First-principles data

According to r2SCAN+rVV10, a surface O atom (bonded to Si, and to Sn of the adsorbate; 0.4 Å below the adsorbate-free surface's top heavy atom) beside the adsorbed product of the step O-Sn(NMe2)3* → O-SnH(NMe2)2* + MeN=CH2 (earlier: Sn(NMe2)4 binds at O-H and loses NMe2 as HNMe2) on α-cristobalite SiO2(101) with 4.9 single silanols per nm² (coverage 0.61 per nm²) (remark: the product may have lower forms) has a bond length O-Si of 1.60 Å and a bond length O-Sn (to the adsorbate) of 1.95 Å.